Computed values

crystal; symmetry; experiment; functional; remark; bulk elastic modulus [GPa]
AgAuPtTi; I-4m2; -; GGA-PBEsol; -; 190
GeBi2Te4; R3m; -; LDA; -; 35
Hf5Pd4V; Cmmm; -; GGA-PBEsol; -; 140
Co3Cu; P4/mmm; -; HSE; doubtful: the run may have ended in a false, metastable or unconverged electronic or spin state; 150
Mo; Pm-3n; Mo (Im-3m): bulk modulus = 272.5 GPa (300 K); GGA-PBEsol; -; 275
AgLuSe3Sr; Cmcm; -; r²SCAN; -; 51
Sr2NiP; Amm2; -; GGA-PBEsol; -; 42
Ba2SrV2O8; R-3m; -; GGA-PBEsol; -; 82
Al2CuPt; P-6m2; -; MACE-MPA-0 (machine-learned potential); -; 125
CaO2Sn2Sr5; I4/mmm; -; LDA; -; 56
AlCu2Ni; P4/mmm; -; PET-OMAD-S (machine-learned potential); -; 154
As2CuSr2Zn; P-6m2; -; HSE; -; 53
CsAgO2; Pmmm; -; SevenNet-l3i5+D3(BJ) (machine-learned potential); -; 46
Ga6P3As2Sb; Pmm2; -; PET-MAD-S 1.6 (machine-learned potential); -; 67
SrCaAgBi; F-43m; -; r²SCAN; -; 37
Ba3InO; Pm-3m; -; GGA-PBEsol; -; 36